Computed values

cubic indium monophosphide (F-43m, cubic), P primary knock-on atom (PKA), 15.7 eV PKA bonded to 4 In, 144-atom supercell, 0 K, recoil along [-0.08 -1 -0.75], 33° from the direction to a bonded neighbor, impact parameter 0.7 Å relative to the P atom 4.1 Å ahead, single trajectory by RPBE on r²SCAN geometries (remark: not checked against measurements) => trajectory maximum of E$_{pot}$ − E$_{pot}$(perfect crystal) 11.78 eV
hafnium(IV) oxide, Hf primary knock-on atom (PKA), monoclinic baddeleyite, a < b < c, β = 99°, bonded to 7 O, 192-atom supercell at 0 K, recoil along [-1 -0.09 0.02], 47° from pointing at a bonded neighbour, impact parameter 0.8 Å to the O atom 3.5 Å ahead, single trajectory at 51.4 eV recoil energy by r²SCAN molecular dynamics => PE at 8.85 fs, referenced to the perfect lattice 4.30 eV, PE at 13.48 fs, referenced to the perfect lattice 7.51 eV, PE at 18.3 fs, referenced to the perfect lattice 9.43 eV, PE at 28.62 fs, referenced to the perfect lattice 16.36 eV, PE at 40.91 fs, referenced to the perfect lattice 17.03 eV, PE at 62.33 fs, referenced to the perfect lattice 27.50 eV
hexagonal gallium mononitride (P6$_{3}$mc, hexagonal), N primary knock-on atom (PKA), B4 (wurtzite) structure, knock-on atom with 4 bonds to Ga, 192-atom box at 0 K, impulse tilted about 3° from one bond and directed towards its other end, 3° from aiming at a first neighbour, at 71° to the c axis, Ga atom at forward distance 1.9 Å and lateral offset 0.1 Å, one simulation with 29.7 eV initial kinetic energy by PBEsol on r²SCAN geometries (remark: not checked against measurements) => trajectory maximum of E$_{pot}$ − E$_{pot}$(perfect crystal) 24.64 eV
InGaZnO4, recoiling O atom, layered, Ga/Zn-ordered structure, axes b < a < c, bonded to 2 Ga and 2 Zn, 182-atom cell at 0 K, kicked along [0.73 1 0.09], 38° from pointing at a bonded neighbour, on a line that passes 0.5 Å from the O atom 3.2 Å ahead, one trajectory after a recoil of 15.7 eV by RPBE on r²SCAN geometries (remark: not checked against measurements; may be off, as a trajectory didn't conserve energy well; may depend on the k-points and the cell's size) => trajectory maximum of E$_{pot}$ − E$_{pot}$(perfect crystal) 11.63 eV